DFT results

r2SCAN+U predicts that PbUNbO6 in P-31c has an enthalpy of formation of -2.8 eV per atom. r2SCAN+rVV10 predicts that RbTc3Br10 in C2/m has a ΔE_hull of 45 meV per atom, an atomization energy per atom of 3.28 eV per atom and a density ρ of 4.85 g cm⁻³. r2SCAN+U shifted to the HSE06 gap predicts that CrTaMoO6 in C2/c has a n(589 nm) at 32° from c of 2.43, a principal refractive index at 589 nm (33° from a) of 2.59 and a refractive index n_b at 589 nm of 2.81. r2SCAN+U predicts that NiAu2GaO4 in P-3m1 has a Ni-3d N(E_F) per eV per Ni atom of 0.31, an Au-5d N(E_F) per eV per Au atom of 0.48, a Ga-4s N(E_F) per eV per Ga atom of 0.00, a Ga-4p N(E_F) per eV per Ga atom of 0.002 and an O-2p N(E_F) per eV per O atom of 0.25. DFT (r2SCAN) predicts that Ca3Cd2Tl in Cmmm has a real relative permittivity (n² − k²) at 633 nm of -6.7 and an ε_2 at 633 nm of 9.7. r2SCAN+rVV10 gives Cs2SiTe4 in C2/m an elastic constant C44 of 2.8 GPa, an elastic constant C55 of 8.5 GPa, an elastic constant C66 of 3.1 GPa, an elastic constant C15 of 1.9 GPa, an elastic constant C25 of 0.3 GPa and an elastic constant C35 of -3.1 GPa. r2SCAN+rVV10 predicts that Cs3Ta2S11 in P21/c has an electron density-of-states effective mass of 7.7 m₀, a 300 K effective density of conduction-band states N_C of 5.4e+20 cm⁻³, a ΔE to next CB of 0.00 eV, a hole effective mass m_p* of 8.5 m₀, a m*_DOS,h of 5.0 m₀ and a valence-band effective DOS at 300 K of 2.8e+20 cm⁻³. DFT (r2SCAN) gives Ca2Au6Zn3 in R-3c a Ca-3d N(E_F) per eV per Ca atom of 0.30, an Au-5d N(E_F) per eV per Au atom of 0.051 and a Zn-3d N(E_F) per eV per Zn atom of 0.007.